DFT results

* α-cristobalite SiO2(101) with 4.9 single silanols per nm², reaction O-AlMe2* + H2 → O-AlHMe* + CH4 (co-reactant's ligand exchange; following O-H* + AlMe3 → O-AlMe2* + CH4; the grafted Al is bonded to one O and one OH of the surface), 1.63 nm² cell: r2SCAN+rVV10 saddle-point distance R(H···C) of the bond formed in the reaction 1.45 Å, saddle-point distance R(Al···H) of the bond formed in the reaction 1.74 Å, H-H distance at the transition state (a bond that the reaction breaks) 1.09 Å, TS bond length of the scissile Al-C bond 2.11 Å, lower bound on the imaginary frequency of the transition state 1260 cm^-1
* Si(100)-(2×1):H (one H per dimer atom), reaction Si-H* + AlMeCl2 → Si-AlCl2* + CH4 (ligand exchange on a hydrogen-ended surface), periodic cell with a 1.18 nm² cross section: r2SCAN+rVV10 saddle-point distance R(H···C) of the bond formed in the reaction 1.55 Å, saddle-point distance R(Al···Si) of the bond formed in the reaction 2.59 Å, TS bond length of the scissile Si-H bond 1.90 Å, TS bond length of the scissile Al-C bond 2.07 Å, lower bound on the imaginary frequency of the transition state 1201 cm^-1
* otherwise clean GaAs(111)A-2×2, reaction PH3(g) + CH3* → PH2* + CH4(g) (exchange with a surface group; the molecule's H atom bonds to the surface group's C atom, and the rest of the molecule stays on the surface) at a surface Ga atom, a neighbouring As bears H, 1.66 nm² cell: r2SCAN+rVV10 R(H-C) in the transition-state geometry, new bond 1.43 Å, d(P–H) at the TS (bond cleaved) 1.76 Å, d(Ga–C) at the TS (bond cleaved) 2.20 Å, lower bound on the imaginary frequency of the transition state 1199 cm^-1
* otherwise H-covered diamond(110), reaction PH2* → PH* + H* (decomposition of an adsorbed fragment; the group's H moves to a surface C atom that is bonded to its site) at two bonded surface atoms (C-PH2 and bare C), periodic cell with a 1.07 nm² cross section: r2SCAN+rVV10 saddle-point distance R(H···C) of the bond formed in the reaction 1.54 Å, TS bond length of the scissile P-H bond 1.65 Å, lower bound on the imaginary frequency of the transition state 1573 cm^-1